Calculated properties

1. wurtzite aluminum nitride, interstitial C atom (C(i)), charge -2, Cs symmetry, local vibrational mode: the 2nd highest of 2: RPBE at r2SCAN's lattice (remark: may lie within the host's longitudinal optical band) harmonic vibrational frequency 898 1/cm
2. single gas-phase pair of neutral S and Ir atoms, in the lowest electronic state located: scalar-relativistic r2SCAN energy of the highest occupied orbital at an internuclear distance of 0.3 Å -5.61 eV, energy of the highest occupied orbital at an internuclear distance of 0.35 Å -5.46 eV, energy of the highest occupied orbital at an internuclear distance of 0.4 Å -5.34 eV, energy of the highest occupied orbital at an internuclear distance of 0.45 Å -5.47 eV, energy of the highest occupied orbital at an internuclear distance of 0.5 Å -5.79 eV, energy of the highest occupied orbital at an internuclear distance of 0.6 Å -6.17 eV
3. amorphous In-Ga-Zn-O (In:Ga:Zn = 2:2:1), Zn atom (bonded to 4 O at 1.86 to 2.19 Å), sample 1, generated by quenching, no defect introduced: LAK on r2SCAN geometries (remark: such values missed their lab check; a learned potential made the glass) C_Q (e²qQ/h) of ⁶⁷Zn 38.4 MHz
4. amorphous InGaZnO4 of low density (5.24 g/cm³), O atom (bonded to 1 Ga and 2 Zn at 1.85 to 1.99 Å), defect-free, quenched sample 3: r²SCAN (remark: such values missed their lab check; a learned potential made the glass) NQCC C_Q for ¹⁷O 5.04 MHz, electric field gradient asymmetry parameter 0.69
5. splitting of the germanium model compound Ge(GeH3)(OH)2-GeH3 at the Ge-Ge bond by the HF2⁻ anion in water, associative attack at 1 molar etchant, with 3 more water molecules included explicitly: r2SCAN-D4/SMD//B3LYP-D4 (remark: this method missed its lab check; the change with temperature is unreliable; a lower path may exist; ωB97M-V's barriers for Ge and SiGe are far above those from measured etch rates) base-10 logarithm of the per-bond Eyring rate in s⁻¹ at 80 °C and an etchant concentration of 1 mol L⁻¹ -7.1
6. Ti_4 on clean Si(100)-p(2×2) with buckled dimers, lowest-energy geometry found, no chemical reaction with the support: r2SCAN+rVV10 (remark: this method missed its lab check; may include a change of the surface itself; an atom lies within the surface; a much lower form may have been missed; the flat form isn't level) E_b = [n E_adatom/slab − E_cluster/slab − (n − 1) E_slab]/n -0.12 eV, E/atom above the bulk metal -0.09 eV, E_b = (E_slab + n E_atom − E_cluster/slab)/n 4.96 eV
7. gaseous RuH(OH)F4: ωB97M-V//ωB97X-V (remark: spin-contaminated; a species has a lower, rearranged form) 2S+1 (ground state) 3
8. gaseous In(OEt): ωB97M-V//PBE0-D3(BJ) spin multiplicity 2S+1 of the electronic ground state 1
9. Al(C2H5)2Cp adsorbed on Al-terminated θ-CuAl2(001): detailed balance with unit sticking on r2SCAN+rVV10//rev-vdW-DF2 (remark: the same calculation in rev-vdW-DF2 missed its lab check on binding energies) base-10 logarithm of the desorption rate constant in s⁻¹ at 200 °C 6.0, base-10 logarithm of the desorption rate constant in s⁻¹ at 300 °C 8.5, base-10 logarithm of the desorption rate constant in s⁻¹ at 400 °C 10.2
10. SiH(CH3)3* → SiH(CH3)2* + CH3* on Ru(0001) precovered with 11.8 Si atoms/nm², A = 1.02 nm²: rev-vdW-DF2 (remark: this method missed its lab check on clean surfaces' barriers; the barrier may be too high, as the path starts above the reactants' lowest state; counts from the reactant's rearranged layer; the top may be too high, as its layer is in a higher form than the reactant's; the clean surface's value is doubtful; it binds differently on the clean surface) transition-state destabilization relative to the clean surface, both energies referenced to the gas (positive = less stable) 0.52 eV
11. CHCOH(ads) on Cu(111): detailed balance with unit sticking on r2SCAN+rVV10//rev-vdW-DF2 (remark: the same calculation in rev-vdW-DF2 missed its lab check on binding energies) base-10 logarithm of the desorption rate constant in s⁻¹ at 200 °C -7.2, base-10 logarithm of the desorption rate constant in s⁻¹ at 300 °C -2.8, base-10 logarithm of the desorption rate constant in s⁻¹ at 400 °C 0.2
12. symmetric tilt grain boundary on the (104) plane about the [010] axis in WSi2 (C11b structure): RPBE (remark: not checked against measurements; the cut leaves faces that lie above the crystal's plain ones) separation energy 3.27 J m-2
13. the gas-phase reaction Si2H6 → SiH3SiH + H2: ωB97M(2)//PBE0-D3(BJ) (remark: the same calculation in ωB97M-V missed its lab check on main-group barriers; the saddle lies below the separated products) ΔH‡(298 K), single step 217.2 kJ/mol
14. bare TiSi2 (C54) (001), reaction [C5H7O2]* + Hf(NMe2)4 → NMe2* + [C5H7O2]Hf(NMe2)3* (Hf(NMe2)4 = tetrakis(dimethylamido)hafnium) at a full inhibitor layer of acetylacetone (enol) (bound by Hacac → C5H7O2* + H*; 2.6 per nm²), 1.57 nm² slab cell, gas phase at 10 Pa: transition-state theory on optB88-vdW//r2SCAN+rVV10 (remark: not checked against measurements; from a constrained structure, not a true saddle; the slab has a lower form; with estimated vibrations) lg(k/s⁻¹) for the reaction starting from the adsorbed state, 250 °C -11.2
15. S adsorbed on free-standing single-layer 2H-MoTe2: dielectric-dependent range-separated hybrid r2SCAN (remark: a charge is only barely stable) favoured charge state q for E_F in the middle of the gap 0.00 e, q_max (stable charge states) 0.00 e, lowest stable charge state -1 e
16. CHCCCH on the Si-terminated IrSi(011) surface (axes b < a < c): optB88-vdW//rev-vdW-DF2 (remark: the same calculation in rev-vdW-DF2 missed its lab check) adsorbate binding energy (negative = attractive) -2.81 eV, formation energy (reference species: CH4(g), H2(g)) 5.90 eV
17. gas-phase MoCl5⁺ production via e⁻ + MoCl5(AsH3) → MoCl5⁺ + AsH3 + 2e⁻: B2GP-PLYP-D3(BJ)//ωB97X-D3(BJ) (remark: not checked against measurements) thermochemical threshold at 0 K 9.50 eV
18. the aqueous cleavage of the Si-O bond of Si(OH)F2-OSiH3 (a cluster model of SiO2) by HF with H3O⁺, 3 further explicit waters, etchant at 1 mol/L, its parts already together, associative path: DLPNO-CCSD(T)/CBS//B3LYP-D4 plus ωB97M-V/SMD solvation (remark: this method missed its lab check) ΔG_PC relative to isolated reactants (T = 25 °C) 25.5 kJ/mol
19. amorphous In-Ga-Zn-O (In:Ga:Zn = 3:1:2), O atom (bonded to 3 In at 2.08 to 2.18 Å), sample 2, generated by quenching, no defect introduced: LAK on r2SCAN geometries (remark: such values missed their lab check; a learned potential made the glass) NQCC C_Q for ¹⁷O 4.61 MHz
20. gas-phase reaction Rh(iPr-amd)3 + H2 → RhH(iPr-amd)2 + HiPr-amd, iPr-amd: N,N'-diisopropylacetamidinato: transition-state theory on ωB97M-V//PBE0-D3(BJ) (remark: not checked against measurements; oxidative addition wasn't searched) log10(k_obs/s⁻¹) under pseudo-first-order conditions, 100 Pa co-reactant, 200 °C -9.8, log10(k_obs/s⁻¹) under pseudo-first-order conditions, 100 Pa co-reactant, 300 °C -7.3, log10(k_obs/s⁻¹) under pseudo-first-order conditions, 100 Pa co-reactant, 400 °C -5.5
21. bilayer of WSSe (Se-W-S from the bottom) on WSSe (S-W-Se from the bottom) in AbA CbC stacking, registry given bottom first, anions in caps: DFT-LDA (remark: not checked against measurements) ΔE relative to AbA BaB stacking 41.75 meV per unit cell, d_int (distance between the layers' facing atomic planes) 3.333 Å, ω_shear (rigid layers) 7.3 1/cm, interlayer breathing mode frequency in the rigid-layer approximation 22.2 1/cm
22. rutile TiO2 with 1 Dy for Ti and 1 F for O in 8 formula units, lowest arrangement found, stress-free, space group Cm, the ideal rutile cell's axes a ≤ b: DFT-LDA (remark: the same calculation in PBEsol on the r2SCAN+rVV10 structure missed its lab check; its symmetry isn't settled) ion-clamped dielectric constant in the a direction 6.27, relative permittivity at optical frequencies for E ∥ b 6.27, optical permittivity ε_∞ along c 7.06
23. LaF3(0001), reaction La(C2H5)* + F* + C2H6(g) → La(C2H5)2* + HF(g) at a top La atom (originally bonded to 9 F), 1.33 nm² cell: rev-vdW-DF2//r2SCAN+rVV10 (remark: not checked against measurements; a state may be metastable) ΔE_rxn for the ligand-uptake step 3.03 eV
24. W(110) (clean surface), MoOCl4 adsorbed on a full inhibitor layer of 3-hexyne (bound by hexyne → C6H9* + ½ H2; 3.4 per nm²), less one molecule per cell,, 1.48 nm² slab cell, gas phase at 10 Pa: transition-state theory on rev-vdW-DF2//r2SCAN+rVV10 (remark: not checked against measurements; with estimated vibrations) log10 of the equilibrium fractional coverage by the intact molecule at 400 °C, ignoring reactions 0.0